Simulation summary

At the TASK level, Ga_Hf point defect close to the interface of amorphous HfO2 on amorphous InGaZn4O7 (1.0 Å into the amorphous HfO2 from interface 1, at a site bonded to 7 O) (remark: one site in one model; shallow levels aren't counted; includes a wider rearrangement of the stack) shows a q(EF = E_VBM), a-InGaZn4O7 of 1 e and a defect charge state with the Fermi level at the conduction band edge of amorphous InGaZn4O7 of -1 e.
At the r2SCAN meta-GGA level, C on O's site with added H near the interface of amorphous Al2O3 on amorphous InGaZn4O7 (0.3 Å into the amorphous Al2O3 from interface 1) (remark: one site in one model; shallow levels aren't counted; the passivant doesn't stay bonded at the defect; a nearby site is lower; a lower state of another sort isn't counted; includes a wider rearrangement of the stack) shows a q(EF = E_VBM), a-InGaZn4O7 of 7 e and a defect charge state with the Fermi level at the conduction band edge of amorphous InGaZn4O7 of 3 e.